First-principles data

ScBiO₄ in No. 119 by HSE06 → energy of formation -1.94 eV per atom
PdBaAs₂O₇ in No. 12 by r2SCAN+rVV10 → energy of formation -1.66 eV per atom
Al₂CoFeMnB₂ in No. 10 by r2SCAN → energy of formation -0.40 eV per atom
orthorhombic Sb2Se3 in Pnma by rev-vdW-DF2 → energy of formation -0.25 eV per atom [lab value: formation enthalpy = -128.7 kJ/mol (298.15 K, weighted average of two determinations, calorimetry)]
TaMn₃O₈ in No. 65 by HSE06 → energy of formation -2.05 eV per atom
SnMgNa₂S₄ in No. 10 by r2SCAN+rVV10 → energy of formation -1.21 eV per atom
TiSi₃₉C₄₀ in No. 6 by HSE06 → energy of formation -0.26 eV per atom
ZnCdP₄ in No. 76 by HSEsol → energy of formation -0.23 eV per atom
Ag5(PO4)Se in P4/nmm by r2SCAN+rVV10 → energy of formation -0.98 eV per atom
Au₃GdO₆ in No. 186 by r2SCAN → energy of formation -1.12 eV per atom
Hf₂MgN₃ in No. 71 by r2SCAN → energy of formation -1.76 eV per atom
Si3O6At in C2/m by r2SCAN → energy of formation -2.68 eV per atom
rhodium monoboride in No. 187 by r2SCAN → energy of formation -0.28 eV per atom
Ti₂LiN₃ in No. 15 by r2SCAN → energy of formation -1.61 eV per atom
Ti2O3 in Ibca by r2SCAN+U → energy of formation -3.15 eV per atom [lab value: Ti2O3 (R-3c): formation enthalpy = -1518 kJ/mol (298 K)]
Sc(C2H3O3N2)(OH)F in Cc by HSE06 → energy of formation -1.45 eV per atom
Al₄CuSc in No. 123 by r2SCAN → energy of formation -0.39 eV per atom
Ag₂BaGeTe₄ in No. 121 by HSE06 → energy of formation -0.64 eV per atom
CrRuB₂O₆ in No. 148 by r2SCAN+U → energy of formation -2.19 eV per atom
TcMo in No. 164 by r2SCAN+rVV10 → energy of formation 0.08 eV per atom
Tl₂TeO₆ in No. 150 by r2SCAN → energy of formation -0.96 eV per atom
GaMo₂B in No. 194 by PBEsol → energy of formation -0.27 eV per atom
sodium metaniobate in No. 163 by r2SCANh → energy of formation -2.71 eV per atom [lab value: NaNbO3 (orthorhombic, Pbcm): formation enthalpy = -1287 kJ/mol (298 K)]
Sn₄CaSe₅ in No. 166 by r2SCAN+rVV10 → energy of formation -0.79 eV per atom
Mg₁₃Se₇S₆ in No. 166 by r2SCAN → energy of formation -1.55 eV per atom
BiPtPdSc₂Sb in No. 24 by HSE06 → energy of formation -1.19 eV per atom
L21 AlNbNi₂ by r2SCAN → energy of formation -0.45 eV per atom
PbPtZr₆ in No. 200 by r2SCAN → energy of formation -0.42 eV per atom
Os₃Ge₄As₃ in No. 229 by r2SCAN+rVV10 → energy of formation -0.10 eV per atom
NaLi3Ag2BiSb in P-4m2 by r2SCAN → energy of formation -0.42 eV per atom
Ge₂SiAs in No. 166 by r2SCAN+D4 → energy of formation 0.00 eV per atom
CrFeKCs₃O₈ in No. 156 by r2SCAN+U → energy of formation -1.75 eV per atom